Q: What does rev-vdW-DF2//r²SCAN+rVV10 give for the reaction [C8H20NSi]* + Hf(NMe2)4 → NMe2* + [C8H20NSi]Hf(NMe2)3* (Hf(NMe2)4 = tetrakis(dimethylamido)hafnium) at a full inhibitor layer of butyl(dimethylamino)dimethylsilane (bound by SiMe2(nBu)(NMe2) → SiC8H20N* + ½ H2; 2.0 per nm²), less one molecule per cell, on W(110) (clean surface) (1.48 nm² supercell) (remark: not checked against measurements)?
A: The final-state energy with products adsorbed, relative to reactants at infinite separation is -0.17 eV.

Task: estimate the GGA-PBEsol result for interstitial N at the tetragonal WSi2(110)/Ti-terminated TiN(111) interface (solute coverage 1 atom per 0.71 nm², 4:9 coincidence cell, 0.2° rotation, TiN strained 1.2% and 0.4%) (remark: not checked against measurements; an idealized interface, with no sites tried inside the TiN).
Answer: segregation energy at the most stable site, relative to an interstitial site in bulk WSi2 (negative = favourable) -3.62 eV

Q: What does r²SCAN give for L12 LaSn3 in Pm-3m (remark: not checked against measurements; the lattice has imaginary phonons at 295 K in one or more functionals)?
A: The Sharvin conductance per unit area through the (001) plane is 0.793 ×10¹⁵ S/m², the Sharvin conductance per unit area through the (110) plane is 0.774 ×10¹⁵ S/m², the Sharvin conductance per unit area through the (111) plane is 0.770 ×10¹⁵ S/m² and the ballistic conductance per area, mean over all planes is 0.785 ×10¹⁵ S/m².

Task: estimate the a mean-field microkinetic model on optB88-vdW//rev-vdW-DF2 (worse than guessing on published processes) result for thermal ALD of CuAl2 on Al-terminated θ-CuAl2(001) from [Cu(iPr-amd)]2, then Al(N(CH3)2)3, then H2 (doses: 10 Pa for 2 s then 100 Pa for 10 s then 100 Pa for 10 s, with 5 s purges, iPr-amd: N,N'-diisopropylacetamidinate) (remark: this model missed its lab check; the precursor already loosens a ligand as it lands; the model has no sink for the precursor's carbon, so any that stays limits growth; saturation is unsure, as dense layers rebuild the surface; no growth of CuAl2, with solid AlN favoured; that may be false, as this functional puts deposition too far uphill).
Answer: net Al growth per cycle at 100 °C 0.00 atoms/nm², net Cu growth per cycle at 100 °C 0.00 atoms/nm², net Al growth per cycle at 300 °C 0.00 atoms/nm² and net Cu growth per cycle at 300 °C 0.00 atoms/nm²

Task: estimate the PBEsol on r²SCAN+rVV10 geometries result for O dopant on the N sublattice at the (10-10)-plane 180° domain wall in wurtzite AlN (-2% in-plane (0001) biaxial strain, zigzag inversion domain wall IDB*, charge +1, wall coverage of one defect per 92 Å², sideways motion with the wall held flat) (remark: not checked against measurements).
Answer: barrier to domain-wall motion in the defect-free reference, same wall area 3.561 eV

Q: What does r²SCAN + T-matrix and Boltzmann transport give for the point defect Te_{C} in cubic carbon (C) in #227 (1E20 defects/cm3, defect charge -1 e, 1 unpaired e⁻, Te relaxed away from the ideal site, free-carrier scattering not included) (remark: this method missed its lab check on dopants that give free carriers; leaves out scattering by the defect's spin or reorientation)?
A: The LTC at 300 K with the defect modelled solely by its mass difference ΔM is 520 W/m-K and the κL (300 K, defect IFC perturbation only) is 674 W/m-K.

Q: What does LAK on r²SCAN geometries give for an O atom (bonded to 2 In, 1 Ga and 1 Zn; 3.12 Å from the defect) at interstitial H (charge -1; as a hydroxyl; nearest metals Zn at 2.3 Å, In at 2.5 Å, In at 2.6 Å, In at 2.7 Å and In at 2.9 Å) in amorphous InGaZnO4 quenched at 270 K/ps (remark: such values missed their lab check; a learned potential made the glass; metals trap two of the electrons, and in HSE06 such forms are almost never as stable as charge +1)?
A: The ¹⁷O QCC (C_Q) is 2.16 MHz.

Q: What does PBE0-D3(BJ)/SMD//B3LYP-D4 give for the aqueous cleavage of the Si-H bond of Si-H on the dimer of a nine-atom cage cut from Si(100) and capped with H (a cluster model of silicon) by OH⁻ (3 further explicit waters, etchant at 1 mol/L, associative path) (remark: this method missed its lab check; in ωB97M-V/SMD it lies below a neighboring minimum, so is no barrier from that side)?
A: The ΔG(TS3, H transfer) vs. separated reactants at 25 °C is 53.5 kJ/mol.